DFT results

Ag2HfTi2S6 (space group P-31m) by r2SCAN shifted to the HSE06 gap → n∞ 4.40, high-frequency dielectric constant 19.4, refractive index at a wavelength of 589 nm 3.05, birefringence in the long-wavelength limit 1.498, optical birefringence at 589 nm 0.776, direct optical absorption onset E_onset at 1 μm⁻¹ 0.77 eV